DFT results

PtTi3Te6 [R-3] by DFT-r2SCAN -> 5d-projected electron count per Pt site in the occupied bands 9.1, normalized first moment of the occupied Pt 5d projected density of states about EF -3.68 eV, 3d-projected electron count per Ti site in the occupied bands 2.9, normalized first moment of the occupied Ti 3d projected density of states about EF -2.33 eV, 5s-projected electron count per Te site in the occupied bands 1.8, normalized first moment of the occupied Te 5s projected density of states about EF -11.84 eV
Ba6AsN2Br3 [C2/m, No. 12] by r²SCAN+rVV10 -> theoretical band gap Eg 1.41 eV
GaInPd [Pnma, No. 62] by DFT-r2SCAN -> Re(ε) at 633 nm -11, imaginary relative permittivity (2nk) at 633 nm 17
InZn2Mg3 [P4/mmm, No. 123] by DFT-r2SCAN -> average Bader volume of Mg 6.9 Å3, average Bader volume of Zn 29.6 Å3, average Bader volume of In 35.3 Å3